DFT results

r2SCAN gives K3ClI2 [P-3m1] (+1.2% biaxial strain in the (11-20) plane) an out-of-plane strain ε$_{⊥}$ for the (11$\bar{2}$0) orientation of -0.933 %.
PBE predicts that rhombohedral W$_{4}$Cr [R$\bar{3}$m] (biaxially strained by -2% in the (11$\bar{2}$0) plane) has an out-of-plane strain ε$_{⊥}$ for the (11$\bar{2}$0) orientation of 1.695 %.
PBE+D3(BJ) predicts that TaWMo2Se8 [P-6m2] (-0.5% biaxial strain in the (11-20) plane) has an out-of-plane strain ε$_{⊥}$ for the (11$\bar{2}$0) orientation of 0.164 %.
PBE gives rhombohedral CdMgSn$_{2}$O$_{6}$ [R3] (biaxially strained by -1.2% in the (11$\bar{2}$0) plane) an out-of-plane strain ε$_{⊥}$ for the (11$\bar{2}$0) orientation of 0.904 %.
PBE gives rhombohedral TlInP$_{2}$ [R3m] (biaxially strained by -2% in the (11$\bar{2}$0) plane) an out-of-plane strain ε$_{⊥}$ for the (11$\bar{2}$0) orientation of 1.402 %.
PBEsol predicts that Al2PBi [P3m1] (+0.8% biaxial strain in the (11-20) plane) has an out-of-plane strain ε$_{⊥}$ for the (11$\bar{2}$0) orientation of -0.554 %.
PBE gives hexagonal YAlO$_{3}$ (biaxially strained by +3% in the (11$\bar{2}$0) plane) an out-of-plane strain ε$_{⊥}$ for the (11$\bar{2}$0) orientation of -2.703 %.
PBEsol gives InN (biaxially strained by +0.5% in the (11$\bar{2}$0) plane) an out-of-plane strain ε$_{⊥}$ for the (11$\bar{2}$0) orientation of -0.456 %.
PBE gives SnSi4Ge5 [R3m] (+2% biaxial strain in the (11-20) plane) an out-of-plane strain ε$_{⊥}$ for the (11$\bar{2}$0) orientation of -1.026 %.
PBE predicts that trigonal Hf$_{2}$TiCN$_{2}$ [P3m1] (biaxially strained by -0.5% in the (11$\bar{2}$0) plane) has an out-of-plane strain ε$_{⊥}$ for the (11$\bar{2}$0) orientation of 0.295 %.
PBEsol gives rhombohedral Y$_{2}$ScInN$_{4}$ [R3m] (biaxially strained by +1.2% in the (11$\bar{2}$0) plane) an out-of-plane strain ε$_{⊥}$ for the (11$\bar{2}$0) orientation of -0.681 %.
PBEsol gives AuNiPdSn [P3m1] (-1.2% biaxial strain in the (11-20) plane) an out-of-plane strain ε$_{⊥}$ for the (11$\bar{2}$0) orientation of 1.970 %.
PBE gives trigonal CoPd [P3m1] (biaxially strained by +1% in the (11$\bar{2}$0) plane) an out-of-plane strain ε$_{⊥}$ for the (11$\bar{2}$0) orientation of -0.849 %.
PBE gives rhombohedral AgCuAl$_{2}$ [R3m] (biaxially strained by -2% in the (11$\bar{2}$0) plane) an out-of-plane strain ε$_{⊥}$ for the (11$\bar{2}$0) orientation of 2.488 %.
PBEsol gives rhombohedral ordered Sn$_{0.125}$Ge$_{0.75}$Si$_{0.125}$ [R3m] (biaxially strained by +1% in the (11$\bar{2}$0) plane) an out-of-plane strain ε$_{⊥}$ for the (11$\bar{2}$0) orientation of -0.520 %.
PBEsol predicts that rhombohedral Ti$_{5}$CN$_{4}$ [R$\bar{3}$m] (biaxially strained by -2% in the (11$\bar{2}$0) plane) has an out-of-plane strain ε$_{⊥}$ for the (11$\bar{2}$0) orientation of 1.304 %.
PBEsol gives trigonal TiO$_{2}$ [P3$_{2}$21] (biaxially strained by -2.4% in the (11$\bar{2}$0) plane) an out-of-plane strain ε$_{⊥}$ for the (11$\bar{2}$0) orientation of -0.969 %.
PBE predicts that Mg2Cd2HgSe5 [P3m1] (+1.5% biaxial strain in the (11-20) plane) has an out-of-plane strain ε$_{⊥}$ for the (11$\bar{2}$0) orientation of -1.473 %.
PBEsol gives hexagonal CoAg [P$\bar{6}$m2] (biaxially strained by -2% in the (11$\bar{2}$0) plane) an out-of-plane strain ε$_{⊥}$ for the (11$\bar{2}$0) orientation of 2.054 %.
PBEsol gives In2GaAl2As5 [R3m] (-3% biaxial strain in the (11-20) plane) an out-of-plane strain ε$_{⊥}$ for the (11$\bar{2}$0) orientation of 2.286 %.
PBEsol predicts that trigonal ordered Mg$_{0.25}$Zn$_{0.75}$O [P3m1] (biaxially strained by +0.5% in the (11$\bar{2}$0) plane) has an out-of-plane strain ε$_{⊥}$ for the (11$\bar{2}$0) orientation of -0.544 %.
PBE gives rhombohedral Mg$_{3}$Zn$_{4}$O$_{7}$ [R3m] (biaxially strained by +1% in the (11$\bar{2}$0) plane) an out-of-plane strain ε$_{⊥}$ for the (11$\bar{2}$0) orientation of -0.805 %.
PBE gives rhombohedral ordered Sn$_{0.5}$Ge$_{0.5}$Se [R$\bar{3}$m] (biaxially strained by -3% in the (11$\bar{2}$0) plane) an out-of-plane strain ε$_{⊥}$ for the (11$\bar{2}$0) orientation of 2.026 %.
r2SCAN gives trigonal In$_{4}$Ga$_{3}$AlN$_{8}$ [P3m1] (biaxially strained by -1.5% in the (11$\bar{2}$0) plane) an out-of-plane strain ε$_{⊥}$ for the (11$\bar{2}$0) orientation of 1.296 %.